Computed values

formula; system; method; remark; result
Ge(111), with one H on each top Ge atom; etch step (*Ge)SiHCl2 + HCl(g) → *GeH + SiHCl3(g) (HCl breaking the last Si-Ge back bond), 1.25 nm² cell; transition-state theory on HSE06-D3(BJ)//r2SCAN+rVV10; r2SCAN+rVV10 missed its lab check on barriers; "log base 10 of the number of barrier crossings per second per open site from the gas at 25 °C and 1 Torr -20.2; log base 10 of the number of barrier crossings per second per open site from the gas at 250 °C and 1 Torr -10.4; log base 10 of the number of barrier crossings per second per open site from the gas at 600 °C and 1 Torr -5.0; log base 10 of the per-second reaction rate constant of the adsorbed species at 25 °C -15.5; log base 10 of the per-second reaction rate constant of the adsorbed species at 250 °C -4.3"
α-cristobalite SiO2(101) with 4.9 single silanols per nm²; "reaction O-B(OEt)2* + H2O → O-B(OH)(OEt)* + EtOH (co-reactant's ligand exchange; following O-H* + B(OEt)3 → O-B(OEt)2* + EtOH; the grafted B is bonded to one O of the surface), 1.63 nm² cell"; transition-state theory on HSE06-D3(BJ)//r2SCAN+rVV10 with a ωB97M-V cluster correction; "r2SCAN+rVV10 missed its lab check on barriers; the products lie above the transition state"; "decadic logarithm of the rate of passage over the barrier (s⁻¹ per empty site) starting from gas at 1 Torr and 100 °C -1.4; decadic logarithm of the rate of passage over the barrier (s⁻¹ per empty site) starting from gas at 1 Torr and 200 °C -1.0; decadic logarithm of the rate of passage over the barrier (s⁻¹ per empty site) starting from gas at 1 Torr and 300 °C -0.7; decadic logarithm of the rate of passage over the barrier (s⁻¹ per empty site) starting from gas at 1 Torr and 400 °C -0.5; base-10 log of the elementary-step rate constant, in s⁻¹, from the adsorbed initial state at 100 °C 1.3; base-10 log of the elementary-step rate constant, in s⁻¹, from the adsorbed initial state at 200 °C 3.5"
β-Si3N4(0001) with 6.0 F and 6.0 NH per nm²; etch step (*N)2(*NH)SiF + CF4(g) → (*N)2SiF2 + *NH(CF3) (CF4 breaking the Si-N back bond (to *NH)), 1.50 nm² cell; transition-state theory on HSE06-D3(BJ)//r2SCAN+rVV10 with a CCSD(T) cluster correction; "r2SCAN+rVV10 missed its lab check on barriers; a structure isn't fully relaxed"; "log base 10 of the number of barrier crossings per second per open site from the gas at 25 °C and 1 Torr -83.4; log base 10 of the number of barrier crossings per second per open site from the gas at 250 °C and 1 Torr -46.9; log base 10 of the number of barrier crossings per second per open site from the gas at 600 °C and 1 Torr -27.3; log base 10 of the per-second reaction rate constant of the adsorbed species at 25 °C -75.7; log base 10 of the per-second reaction rate constant of the adsorbed species at 250 °C -38.4"
(110) surface of silicon with every outermost atom terminated by a single hydrogen atom; etch step (*Si)(*SiH)2Si• + CH3F(g) → (*Si)(*SiH)2SiF + CH3(g) (the dangling bond taking F from CH3F), A_cell = 1.25 nm²; transition-state theory on RPBE//r2SCAN+rVV10; "r2SCAN+rVV10 missed its lab check on barriers; semilocal DFT tends to lower or remove radicals' barriers"; "log base 10 of the number of barrier crossings per second per open site from the gas at 25 °C and 1 Torr -10.0; log base 10 of the number of barrier crossings per second per open site from the gas at 250 °C and 1 Torr -4.0; log base 10 of the number of barrier crossings per second per open site from the gas at 600 °C and 1 Torr -0.5"
3C-SiC(001)-2×1, otherwise covered with H; reaction H(g) + SiH2Cl* → SiH2* + HCl(g) (abstraction by a radical) at a surface Si atom, next to an H-covered Si atom, in-plane cell area 1.52 nm²; transition-state theory on RPBE//r2SCAN+rVV10; r2SCAN+rVV10 missed its lab check on barriers; "decadic logarithm of the rate per available site in 1/s, from the gas phase over the barrier, at 1 Torr and 1100 °C 4.2; decadic logarithm of the rate per available site in 1/s, from the gas phase over the barrier, at 1 Torr and 1350 °C 4.5; decadic logarithm of the rate per available site in 1/s, from the gas phase over the barrier, at 1 Torr and 1600 °C 4.7"